DFT results

PET-MAD-S 1.6 (machine-learned potential) predicts that UBa2P2O10 in C2/m, monoclinic (biaxially strained by +2.25% in the (100) plane, cell otherwise fixed) has an energy relative to the unstrained cell of 5.060 meV/atom and a mean in-plane stress, positive in tension of 2.173 GPa.
HSE gives AlLuH6 in R-3m, rhombohedral (at a pressure of 2 GPa) a change in volume of -2.360 %.
r²SCAN predicts that Cs2NaNbOF5 in I4mm (+0.5% uniaxial strain along [110]) has a calculated band gap of 0.00 eV.
HSE gives CsLi2AsI6 in R-3, rhombohedral a calculated smallest direct gap of 3.413 eV and a hole mass (harmonic mean over directions) of 1.720 m_e.